formula	symmetry	system	method	remark	result
aluminum nitride	-	slab model of the (11-20) surface, thickness ≈ 11 Å, In substituted for the outermost Al	DFT (PBEsol)	-	EA 3.88 eV
ordered Hf0.25Zr0.5Ti0.25O2	P-42m	neutral missing Zr atom, 24-atom simulation cell, with respect to the elemental phases	SevenNet-l3i5 (machine-learned potential)	-	formation energy 15.65 eV
ZrCuSiAs	P4/nmm	(100) surface, 5.5 Å film	DFT (PBE)	doubtful: it includes the strain energy of another functional's geometry	γ_surf 1.65 J m⁻²
chalcopyrite copper aluminum ditelluride	-	Zn atom occupying an Al lattice site, 1 out of 8	DFT (PBE)	-	a-axis lattice constant 6.074 Å; c lattice constant 12.18 Å; mean distance between the dopant and its 4 nearest neighbours 2.666 Å; ΔV/V (per-atom volumes) -0.224 %
aluminum tantalate	C2/m	(001) face, 18.5 Å thick	DFT (PBEsol)	-	EA 3.13 eV
FeCo2	I4/mmm	(001) surface, 15.9 Å film	DFT (PBEsol)	-	γ_surf 3.10 J m⁻²
AlInS3	R3c	(11-20) face, 6.4 Å thick	DFT-LDA	-	ionization potential (IP) 6.19 eV
wurtzite AlP	P63mc	(10-10) surface, 13.4 Å film	DFT (PBE)	-	ionization potential (IP) 5.70 eV
PdNiSi2	P21	(001) surface, 9.3 Å film	DFT (PBEsol)	-	γ_surf 0.85 J m⁻²
α-quartz germania	-	(0001) face, 5.6 Å thick	rigid-ion Morse (force field)	-	γ_surf 2.29 J m⁻²
Ga8ZnPt	-	slab model of the (010) surface, thickness ≈ 12 Å, indices referred to the ordered cell, Si substituted for the outermost Ga	DFT (PBE)	-	work function Φ 4.51 eV
HgNa2O2	I4/mmm	neutral interstitial F, 25-atom supercell	DFT (PBEsol)	-	calculated widest gap in the density of states around EF 1.712 eV; calculated energy gap between occupied and unoccupied states 0.000 eV
germanium arsenide	-	ultrathin sheet	DFT (PBEsol)	-	orientationally averaged effective hole mass (harmonic average) 0.312 m0
Pt2Si3	P6_3/mmc	(0001) face, 18.2 Å thick	DFT (r2SCAN)	-	DOS near EF (about ±0.2 eV) 0.283 states/eV per atom
Al2AsBi	R3m	(11-20) face, 8.5 Å thick	DFT (r2SCAN)	-	EA 4.00 eV
ordered Cd0.5Hg0.5S0.75Se0.25	P3m1	-	Stillinger-Weber (force field)	-	volume 25.7 Å³ per atom